DFT results

| Formula | Space group | Theory | Result |
|---|---|---|---|
| AcKTe2O8 | C2/m | r2SCAN | E_above_hull 0.0 meV/atom; cohesion energy 4.48 eV/atom; crystal density 5.83 g/cm^3; formation energy with SOC -1.826 eV/atom |
| Pt4TaHf | C2/m | r2SCAN | interband ε2 at 3 eV 19; interband ε2 at 5 eV 12 |
| Na4Ga2S5 | P21/c | r2SCAN | energy separation between the two highest valence bands 0.00 eV |
| Zn3La3Ge | Imm2 | r2SCAN | formation enthalpy -0.49 eV/atom |
| C2H6KO10P2V2 | P-1 | r2SCAN+U+rVV10 | me* (5° from [001]) 10 mₑ |
| Ga2ZnPo4 | P-42m | r2SCAN+rVV10 | energy separation between the two highest valence bands 0.00 eV |
| Ga2Mg2BaN4 | Cm | r2SCAN | dE_g/dP 48.2 meV/GPa; calculated ∂Eg/∂(ln V) -6.19 eV; calculated direct band gap deformation potential ∂Eg,dir/∂ln V -6.19 eV; inverse volume compressibility 128 GPa |
| In4Mg4La3 | Immm | r2SCAN | absorption cross section per unit volume of a small sphere in water from 400 to 700 nm 17 μm²/μm³; absorption cross section per unit volume of a small sphere in water from 700 to 1350 nm 4.0 μm²/μm³ |